{"compound": "β-tritin tetranitride", "method": "DFT-PBEsol", "elastic modulus C44 [GPa]": 33.35, "Poisson's ratio (Voigt–Reuss–Hill average)": 0.371, "theoretical Vickers hardness (H_v, empirical model) [GPa]": 4.847, "aggregate compressional wave velocity V_P [km s⁻¹]": 5.148, "aggregate shear-wave velocity V_S [km s⁻¹]": 2.333, "Debye temperature from elastic constants [K]": 307.1, "measured": "Sn3N4 (γ, spinel, Fd-3m): Vickers hardness = 11 GPa"}
{"compound": "rhombohedral ZnRh2Sr", "space_group": "R-3m", "method": "WC", "electronic DOS in a window of about ±0.2 eV centered on the Fermi energy [states/eV per atom]": 0.792, "mean Fermi velocity ⟨v_F⟩ [10⁵ m/s]": 2.138}
{"compound": "tetragonal AgK5O2Te", "space_group": "P4/mmm", "method": "AM05", "atomic volume [Å³/atom]": 30}
{"compound": "tetragonal ZrHfGe2O8", "space_group": "I-4m2", "system": "+3% biaxial strain in the (100) plane", "method": "DFT (r2SCAN)", "E_strain [meV/atom]": 29.72, "avg. in-plane stress (+ = tension) [GPa]": 12.76}
{"compound": "Ta3MoN2", "space_group": "P3m1", "method": "DFT-PBEsol", "atomic volume [Å³/atom]": 13}
{"compound": "tetragonal Be2SSe", "space_group": "P-4m2", "system": "-0.8% uniaxial strain along [110]", "method": "WC", "theoretical band gap E_g [eV]": 2.3}
{"compound": "zinc-blende aluminum monophosphide", "system": "-1% biaxial strain in the (110) plane", "method": "OFR2", "atomic volume [Å³/atom]": 20}
{"compound": "tetragonal ZnAlCu2Mg8", "space_group": "P422", "system": "+0.5% uniaxial strain along [001]", "method": "DFT (LDA)", "electronic DOS in a window of about ±0.4 eV centered on the Fermi energy [states/eV per atom]": 0.367}
{"compound": "tetragonal Cs2TeBr4I2", "space_group": "I4/mmm", "method": "DFT (r2SCAN)", "atomic volume [Å³/atom]": 41}
{"compound": "In4Cu4BiSb3", "space_group": "P-43m", "method": "DFT (r2SCAN)", "remark": "doubtful", "electronic DOS in a window of about ±0.4 eV centered on the Fermi energy [states/eV per atom]": 0.460}
{"compound": "MoPt2-type Ni2V", "system": "-0.8% biaxial strain in the (010) plane", "method": "MEAM (force field)", "remark": "doubtful: it relaxed to a cell whose proportions differ from the given one's by over 8%; without LO-TO splitting", "highest phonon wavenumber at q = 0 (without LO–TO splitting) [cm⁻¹]": 423}
{"compound": "tetragonal Rh2LaSi2N", "space_group": "I4/mmm", "method": "hybrid DFT (HSE06)", "elastic modulus C33 [GPa]": 362.6, "elastic modulus C44 [GPa]": 76.07, "Poisson's ratio (Voigt–Reuss–Hill average)": 0.300, "aggregate compressional wave velocity V_P [km s⁻¹]": 6.345, "aggregate shear-wave velocity V_S [km s⁻¹]": 3.390, "Debye temperature from elastic constants [K]": 450.6}